First-principles data

Compound, Case, Method, Result
wurtzite-structure GaN containing 16.7 at.% calcium and 16.7 at.% zirconium relative to total cations, "(0001) film, εxx = εyy = +2%, single SQS cell (Ga32Ca8Zr8N48)", r²SCAN+rVV10, mean Bader charge of Ga 1.62 e; mean Bader charge of Ca 1.46 e; mean Bader charge of Zr 2.28 e; mean Bader charge of N -1.70 e
wurtzite GaN with 4.17% Cr on the cation sublattice, "0 GPa, Ga46Cr2N48 quasirandom supercell, single configuration", r²SCAN+rVV10, mean Bader charge of Ga 1.67 e; mean Bader charge of Cr 1.60 e; mean Bader charge of N -1.66 e
polar orthorhombic (Pca21) ZrO2 with Ga on 6.25% of the cation sites and compensating vacancies on 1.56% of the O sites, "film constrained in plane to the (001) net of the polar phase, biaxially strained by 0%, own lowest-energy orientation, alloy modeled by one Zr30Ga2O63 SQS", r²SCAN+rVV10, mean Bader charge of Ga 2.01 e; mean Bader charge of Zr 2.69 e; mean Bader charge of O -1.34 e
"Sr+Sn co-substituted GaN in the zinc blende structure (cation site fractions: Sr 4.17%, Sn 4.17%)", "0 GPa, Ga44Sr2Sn2N48 quasirandom supercell, single configuration", r²SCAN+rVV10, mean Bader charge of Ga 1.64 e; mean Bader charge of Sn 2.01 e; mean Bader charge of Sr 1.41 e; mean Bader charge of N -1.65 e
zinc blende GaN with Be on 25% of the cation sites and Zr on 25% of the cation sites, "stress-free, one quasi-random Ga24Be12Zr12N48 cell", r²SCAN+rVV10, mean Bader charge of Ga 1.60 e; mean Bader charge of Zr 2.27 e; mean Bader charge of Be 1.73 e; mean Bader charge of N -1.80 e
Mg/Sn co-doped rocksalt GaN with 16.7% Mg and 16.7% Sn on the cation sites, "0 GPa, Ga32Mg8Sn8N48 quasirandom supercell, single configuration", r²SCAN+rVV10, mean Bader charge of Ga 1.73 e; mean Bader charge of Sn 2.22 e; mean Bader charge of Mg 1.72 e; mean Bader charge of N -1.81 e
zinc blende GaN with Ca on 25% of the cation sites and Ge on 25% of the cation sites, "stress-free, one quasi-random Ga24Ca12Ge12N48 cell", r²SCAN+rVV10, mean Bader charge of Ga 1.61 e; mean Bader charge of Ge 2.00 e; mean Bader charge of Ca 1.44 e; mean Bader charge of N -1.67 e
"GaN:Mg,Hf (16.7 and 16.7 cat%, respectively), layered hexagonal structure with the layers fixed flat", "epitaxially strained to the (0001) plane of the wurtzite phase at -2% biaxial strain, single Ga32Mg8Hf8N48 SQS", r²SCAN+rVV10, mean Bader charge of Ga 1.67 e; mean Bader charge of Mg 1.70 e; mean Bader charge of Hf 2.33 e; mean Bader charge of N -1.78 e